PBEsol predicts that NiCo3Si8 (space group #221) (pressure: 8 GPa) has a lattice parameter along the a axis of 5.268 angstrom, a mass density of 5.228 g/cm^3, a mean nearest-neighbour distance of 2.278 angstrom, a shortest Ni nearest-neighbour distance of 2.296 angstrom, a longest Ni bond length in the first coordination shell of 2.296 angstrom and a volume change of -3.801 %.

r2SCAN gives WHf (space group #65) a density of states N(E) averaged over approximately E_F ± 0.2 eV of 1.124 states/eV per atom and a ⟨v_F⟩ of 5.154 10⁵ m/s.

BLYP predicts that ZnTiO3 (space group Pm-3m) (at 8 GPa) (remark: doubtful) has a density of states N(E) averaged over approximately E_F ± 0.2 eV of 0.086 states/eV per atom.

EAM (force field) gives Ru (biaxially strained by +0.5% in the (0001) plane) (remark: without LO-TO splitting) a highest optical phonon frequency at Γ of 322 cm⁻¹.